At the PBEsol level, SrSb2 (space group Fd-3m) shows a crystal density of 5.97 g cm⁻³ and a N(E_F) of 0.59 per eV per atom.
According to r²SCAN+rVV10, Ta2Te (space group P4/nmm) has a crystal density of 12.58 g cm⁻³, an energy above the convex hull of competing phases of -3 meV atom⁻¹, an E_coh of 6.65 eV/atom and a N(E_F) of 0.82 per eV per atom.
According to r²SCAN, NaMgBN2 (space group I-4m2) has a crystal density of 2.30 g cm⁻³, an energy above the convex hull of competing phases of 161 meV atom⁻¹ and an E_coh of 4.50 eV/atom.
According to r²SCAN+rVV10, RbAgAu2Se2 (space group C2/m) has a crystal density of 7.33 g cm⁻³, an energy above the convex hull of competing phases of 27 meV atom⁻¹ and an E_coh of 3.30 eV/atom.